formula; space group; case; functional; remark; result
net reaction IrH(PF3)4 + 1/2 CH3OH → Ir + 4 PF3 + 1/2 CH4 + 1/2 H2O (solid Ir, all other species gaseous); -; -; ωB97M(2) with measured sublimation enthalpies; the same calculation in ωB97M-V missed its lab check; ΔHr at 298 K 2.48 eV
C2H6 adsorbed on bare GaN(10-10); -; coverage 1.01 per nm², intact; r2SCAN+rVV10; -; "energy cost of deforming the surface to its adsorbed geometry 0.01 eV; E_def(adsorbate) 0.05 eV; E_int between the deformed adsorbate and surface -0.48 eV; nonlocal dispersion contribution to the adsorption energy -0.21 eV"
L12 Pd3Pb; -; r2SCAN-relaxed structure; HSE06; -; "areal ballistic conductance for transport normal to the (001) plane 0.136 ×10¹⁵ S/m²; areal ballistic conductance for transport normal to the (110) plane 0.142 ×10¹⁵ S/m²; areal ballistic conductance for transport normal to the (111) plane 0.143 ×10¹⁵ S/m²"
the gas-phase dissociative ionization e⁻ + HfClBr → HfBr + Cl⁺ + 2 e⁻; -; -; B2GP-PLYP-D3(BJ)//ωB97X-D3(BJ); "not checked against measurements; spin-contaminated"; thermochemical onset at 0 K 18.17 eV
bare Ru(0001) surface; -; "RuO4 adsorbed on a full inhibitor layer of butanal (bound by butanal → C4H7O* + ½ H2; 3.8 per nm²), 1.57 nm² supercell"; optB88-vdW//r2SCAN+rVV10; "not checked against measurements; it binds more strongly between the inhibitors; the adsorbed precursor is ionized, so this holds only at about one per cell"; molecular adsorption energy, E(surface + molecule) − E(surface) − E(molecule) -1.09 eV
bare W(110) surface; -; "reaction Hf(OtBu)4 → C16H35HfO4* + H* (by C-H scission; Hf(OtBu)4 = tetrakis(tert-butoxo)hafnium) at a full inhibitor layer of butanethiol (bound by BuSH → C4H9* + S* + ½ H2; 2.7 per nm²), 1.48 nm² slab cell, gas phase at 10 Pa"; transition-state theory on optB88-vdW//r2SCAN+rVV10; "not checked against measurements; an unconfirmed saddle; assumes that the H is carried off; the inhibitors move aside, over an unknown barrier; with estimated vibrations"; "log₁₀ of the net reaction rate per surface site (s⁻¹) at 150 °C, side reactions ignored -10.5; log₁₀ of the net reaction rate per surface site (s⁻¹) at 250 °C, side reactions ignored -9.9; log₁₀ of the net reaction rate per surface site (s⁻¹) at 350 °C, side reactions ignored -9.5"
gaseous FeCl2(CO)3⁻; -; doublet, anion of: tricarbonyldichloroiron; PBE0-D3(BJ)//ωB97X-D3(BJ); -; electronic energy of the quartet relative to the doublet 0.52 eV
pristine Mo(110); -; "surface Mo atom (bonded to H and 10 Mo; level with the adsorbate-free surface's top heavy atom; one of 2 alike) beside the adsorbed product of the step SiH3(NiPr2) → SiH3* + NiPr2*, surface concentration Γ = 0.89 nm⁻²"; r2SCAN+rVV10; the product may have lower forms; "Mo–H bond length 2.08 Å; d_min(Mo–Mo) 2.61 Å; d_max(Mo–Mo) 3.13 Å"
loss of F⁺ from gas-phase InF2Br⁺ leaving neutral InFBr; -; -; ωB97M-V//ωB97X-D3(BJ); not checked against measurements; dissociation energy D_0 10.89 eV
bixbyite indium(III) oxide; -; vacancy-mediated lanthanum diffusion on the indium sublattice, path: the lowest for long-range travel, charge -3; r²SCAN; "a rival form or path lies close; not checked against measurements"; "activation energy for migration under hydrostatic strain, volume change -1.5% 2.527 eV; activation energy for migration under hydrostatic strain, volume change +1.5% 2.424 eV; lowest migration barrier over all orientations under -2% biaxial strain in the (001) plane 2.474 eV; lowest migration barrier over all orientations under +2% biaxial strain in the (001) plane 2.283 eV; activation energy for migration in the most favorable orientation, uniaxially stressed along [110] to -1% strain 2.496 eV; activation energy for migration in the most favorable orientation, uniaxially stressed along [110] to +1% strain 2.441 eV"
the gas-phase dissociative ionization e⁻ + AlMe2(CF3) → AlMe(CF3) + CH3⁺ + 2 e⁻; -; -; ωB97M-V//ωB97X-D3(BJ); not checked against measurements; thermochemical onset at 0 K 13.40 eV
O interstitial in amorphous InGaZnO4; -; at a site where it rests at charge 0 as a peroxide ion, with O bonded to Ga at 1.96 Å, Zn at 2.07 Å, In at 2.38 Å, and O bonded to Ga at 2.05 Å, Ga at 2.12 Å, In at 2.38 Å; DD-PBE0; "a learned potential made the glass; not checked against measurements, and a related check on crystals missed; one site in one model; includes a lasting rearrangement of the glass"; "(−2/0) charge transition level below the CBM 1.51 eV; (−2/0) charge transition level above the VBM 2.09 eV"
(101) surface of α-cristobalite SiO2 with a single-silanol density of 4.9 nm⁻²; -; "O atom (in C4H13N2OSn; bonded to H and Sn; accepting an H bond from O, donating an H bond to O) of the adsorbed product of the step O-Sn(NMe2)3* + H2O → O-Sn(NMe2)2(OH)* + HNMe2 (earlier: Sn(NMe2)4 binds at O-H and loses NMe2 as HNMe2), surface concentration Γ = 0.61 nm⁻²"; HSE06 ΔSCF on r2SCAN+rVV10 geometries; "not checked against measurements; the product may have lower forms"; ΔEB(O 1s) relative to O bound to 2 H in H2O(g) -2.15 eV
loss of one H atom from adsorbed CH3NH2 to the Hf/N-terminated HfN(100) surface, leaving CH2NH2* and H*; -; -; harmonic transition-state theory on optB88-vdW//rev-vdW-DF2; "the same calculation in rev-vdW-DF2 missed its lab check on barriers; the program warned about an electronic state"; "decadic logarithm of the forward rate coefficient in s⁻¹ at 200 °C -1.3; decadic logarithm of the forward rate coefficient in s⁻¹ at 300 °C 1.0; decadic logarithm of the forward rate coefficient in s⁻¹ at 400 °C 2.6; base-10 logarithm of the per-site reverse rate constant in s⁻¹ at 300 °C and unit coverages -1.7; common logarithm of the reaction probability per molecule striking the surface from the gas at 300 °C -4.9"
isolated system of one neutral iodine atom and one neutral rhenium atom; -; collision treated classically, repulsive wall only, lowest state found, as a function of relative translational energy; scalar-relativistic LDA; not checked against measurements; "cross section for momentum transfer at an energy of 100 eV 5.74 Å²; cross section for momentum transfer at an energy of 300 eV 3.75 Å²; cross section for momentum transfer at an energy of 1000 eV 2.15 Å²; cross section for momentum transfer at an energy of 3000 eV 1.21 Å²"
a free-standing (-111) film of 5 cation layers cut from monoclinic (P21/c) HfO2; -; with 4 H2O taken up on each face per 44 Å² cell; LDA on r2SCAN+rVV10 geometries; "not checked against measurements; some molecules are loosely bound and turn easily; sensitive to the arrangement of H"; size of the vacuum-level shift from one face to the other 0.06 eV
rutile tin dioxide; P4_2/mnm, tetragonal; N_O–Nb_Sn center, charge state 0; r²SCAN; such values missed their lab check, which had only other elements; "initial-state Sn 3d core-level shift ΔEB with respect to the perfect crystal for the atom at 2.5 Å from the defect centre 0.05 eV; initial-state Sn 3d core-level shift ΔEB with respect to the perfect crystal for the atom at 2.8 Å from the defect centre -0.11 eV; initial-state Sn 3d core-level shift ΔEB with respect to the perfect crystal for the atom at 4.1 Å from the defect centre 0.04 eV; initial-state Sn 3d core-level shift ΔEB with respect to the perfect crystal for the atom at 4.7 Å from the defect centre -0.09 eV"
dissociation step *Ti(HCl)NCl → *TiNCl + *HCl on the (100) facet of TiN terminated by both N and Ti; -; -; rev-vdW-DF2; "this method missed its lab check; freeing the products takes more than this barrier; a reactant or product has no intact minimum"; activation barrier relative to the adsorbed reactant 0.17 eV
clean (0001)-oriented α-Al2O3 surface; -; "B atom (in BCl2; bonded to 2 Cl, and to 2 O of the surface) of reacted BCl3 (split into BCl2 (on Al and O) and Cl (on Al)), surface concentration Γ = 0.73 nm⁻²"; HSE06 ΔSCF on r2SCAN+rVV10 geometries; "not checked against measurements; other products may be lower"; ΔEB(B 1s) relative to B bound to 3 Cl in BCl3(g) -1.38 eV
gas-phase dissociative electron attachment e⁻ + NHMe → CH2=NH + H⁻; -; parent molecule: methylaminyl radical; r2SCAN-D4//ωB97X-D3(BJ); not checked against measurements; thermochemical onset at 0 K 0.85 eV
nickel (111) substrate carrying an adsorbed layer of atomic phosphorus; -; surface cell area 0.85 nm²; rev-vdW-DF2; -; "work function Φ at 1.2 nm⁻² 5.35 eV; Bader net charge per adsorbed species (mean) at 1.2/nm² -0.03 e; work function Φ at 4.7 nm⁻² 5.35 eV; Bader net charge per adsorbed species (mean) at 4.7/nm² -0.02 e; work function Φ at 7.1 nm⁻² 5.26 eV; Bader net charge per adsorbed species (mean) at 7.1/nm² -0.02 e"
the gas-phase ion-pair formation e⁻ + RhCl(OH) → Rh(OH)⁺ + Cl⁻ + e⁻; -; -; CCSD(T)//ωB97X-D3(BJ); "not checked against measurements; a ground state's spin is unsure"; thermochemical onset at 0 K 8.37 eV
amidinate-to-amidine conversion on Cu(111) (iPr-amd* + H2O2* → HiPr-amd* + OOH*); -; HiPr-amd: N,N'-diisopropylacetamidine, iPr-amd: N,N'-diisopropylacetamidinate; r2SCAN+rVV10//rev-vdW-DF2; not checked against measurements; ΔEr (each adsorbed species calculated separately) -0.33 eV
[FeF(H2O)5]⁺ cation in water; -; octahedral environment, total spin 2; ωB97M-V/SMD//B3LYP-D4 with no outer waters; -; "E_HOMO -8.481 eV; energy of the lowest unoccupied molecular orbital (which may be diffuse) 0.401 eV; solvation energy ΔE_solv in implicit solvent -459.4 kJ mol⁻¹; dipole moment about the center of mass 17.17 D"